First-principles data

formula; symmetry; system; functional; remark; result
C-type La₂O₃; -; silver-for-lanthanum substitution, Wyckoff position 24d, coordinated by 6 O at an average distance of 2.45 Å; DD-RSH-CAM; a charge may not be stable; "zero phonon line (electron capture at charge -1) 3.86 eV; relaxation energy (electron capture at charge -1) 1.62 eV; mean phonon energy (electron capture at charge -1) 52 meV; lower bound on the Huang Rhys factor (electron capture at charge -1) 31.4; classical barrier to nonradiative capture (electron capture at charge -1) 0.77 eV; emission peak if radiative (electron capture at charge -1) 2.24 eV"
Zn4SeS3; P-43m; interstitial Cr, an ordered alloy; HSE06; "a lower state may be missing; this method missed its lab check on levels"; "zero phonon line (electron capture at charge +2) 1.94 eV; relaxation energy (electron capture at charge +2) 0.58 eV; emission peak if radiative (electron capture at charge +2) 1.36 eV; emission width at 300 K (electron capture at charge +2) 0.42 eV"
rutile MgF₂; P4₂/mnm; nickel at an interstitial site; HSE06; "a lower state may be missing; this method missed its lab check on levels"; "zero phonon line (hole capture at charge +1) 5.09 eV; relaxation energy (hole capture at charge +1) 2.26 eV; mean phonon energy (hole capture at charge +1) 50 meV; lower bound on the Huang Rhys factor (hole capture at charge +1) 44.8; classical barrier to nonradiative capture (hole capture at charge +1) 0.89 eV; emission peak if radiative (hole capture at charge +1) 2.83 eV"
wurtzite InN; P63mc; K on In's site; DD-RSH-CAM; "an unsure finite-size correction; a charge may not be stable; a lower state may be missing; this method missed its lab check on levels"; "zero phonon line (hole capture at charge +3) 0.18 eV; relaxation energy (hole capture at charge +3) 1.01 eV; mean phonon energy (hole capture at charge +3) 126 meV; classical barrier to nonradiative capture (hole capture at charge +3) 0.17 eV"